{"formula": "aminated (001) surface of monoclinic HfO2 with 3.8 bridging NH2 and 3.8 bridging OH groups per nm²", "case": "F atom (bonded to Mo, and to Hf of the surface; one of 2 alike) of intact adsorbed MoF6, θ = 0.95 nm⁻²", "xc": "r2SCAN+rVV10", "remark": "the surface is metastable, as it has a lower form; at best metastable, as a reacted form is lower", "bond length d(F-Mo) [Å]": 2.09, "adsorbate–surface F–Hf bond length [Å]": 2.17, "z coordinate relative to the highest non-hydrogen atom of the slab without adsorbate [Å]": 0.7}
{"formula": "bare (111) surface of cubic bixbyite In2O3", "case": "F atom (bonded to Mo, and to In of the surface; one of 2 alike) of intact adsorbed MoF6, θ = 0.56 nm⁻²", "xc": "r2SCAN+rVV10", "remark": "partly dissociated, with a bond stretched by over 18%; at best metastable, as a reacted form is lower; a bond of the surface opens", "bond length d(F-Mo) [Å]": 2.18, "adsorbate–surface F–In bond length [Å]": 2.17, "z coordinate relative to the highest non-hydrogen atom of the slab without adsorbate [Å]": 0.6}